Calculated properties

Formula; Space group; System; Theory; Result
tetragonal NiFeTi4; No. 123; -; HSE12; compression modulus 163 GPa
trigonal Al2InN3; No. 156; under uniaxial strain of +2% in the [0001] direction; DD-PBE0; calculated lowest direct band-gap energy E_dir 2.200 eV